Calculated properties

PBEsol predicts that ScAl4N5 (space group I-4m2) (remark: without LO-TO splitting) has an ω$_{max}$(Γ) of 812 cm⁻¹. HSE06 gives rhombohedral Na$_2$SnGeI$_6$ (space group R3) (remark: doubtful: this method may have relaxed the cell to another structure than the given one) a theoretical minimum direct band gap of 2.673 eV.